{"compound": "tetragonal Mn4FePtNi4 (110)", "space_group": "P4/m", "system": "d_slab = 4.7 Å", "method": "PBEsol+SOC", "specific surface energy [J/m²]": 2.2}
{"compound": "Hf2Ru6C", "space_group": "Fm-3m", "system": "(111) surface, 4.6 Å film", "method": "DFT-HSE06", "theoretical band gap [eV]": 0.0}
{"compound": "monoclinic ordered Hf0.5Ti0.5SiO4", "space_group": "Pm", "method": "DFT-HSE06", "theoretical largest gap near EF [eV]": 3.513, "theoretical energy separation between the highest filled and lowest empty states [eV]": 3.513}
{"compound": "orthorhombic MgPtP", "space_group": "Pmc21", "method": "DFT-r2SCAN", "lattice parameter a [Å]": 3.935, "unit-cell edge length b [Å]": 8.259, "c [Å]": 6.287}
{"compound": "rhombohedral AgIn12Bi6", "space_group": "R-3", "method": "SevenNet-0 (machine-learned potential)", "remark": "doubtful: it relaxed to a cell whose proportions differ from the given one's by over 8%", "elastic stiffness constant C44 [GPa]": 2.63, "polycrystalline Poisson's ratio ν (Hill average)": 0.467, "polycrystalline longitudinal elastic wave velocity vl [km s⁻¹]": 2.110, "transverse elastic wave velocity in the polycrystal [km s⁻¹]": 0.528, "Debye temperature (elastic) [K]": 57.98}
{"compound": "monoclinic CaCdC4N4S4", "space_group": "C2", "method": "DFT (LDA)", "remark": "doubtful", "hole eff. mass (directional harmonic avg.) [mₑ]": 3.767}
{"compound": "trigonal Li2Sb", "space_group": "P31c", "system": "Cd_Li center (13-fold site), substituted fraction x = 1/36", "method": "vdW-DF", "theoretical energy separation between the highest filled and lowest empty states [eV]": 0.000}
{"compound": "orthorhombic Mo3Ga2B2", "space_group": "Immm", "method": "DFT (LDA)", "DOS near EF (about ±0.4 eV) [states/eV per atom]": 0.699}
{"compound": "cubic Ba2ZrTaO6", "space_group": "Fm-3m", "method": "DFT-HSE06", "formation energy [eV atom⁻¹]": -3.2}
{"compound": "tetragonal Ir3Ni (110)", "space_group": "P4/mmm", "system": "d_slab = 3.8 Å", "method": "DFT-HSE06", "DOS near EF (about ±0.2 eV) [states/eV per atom]": 1.119}
{"compound": "Pt2NiCu5", "space_group": "Pbam", "system": "neutral Ni-on-Cu antisite (site 3 of 3), 32-atom cell", "method": "DFT-PBEsol", "DOS near EF (about ±0.4 eV) [states/eV per atom]": 0.896}
{"compound": "hexagonal SrZn2 (10-10)", "space_group": "P63/mmc", "system": "d_slab = 10.0 Å", "method": "DFT-r2SCAN", "specific surface energy [J/m²]": 0.6}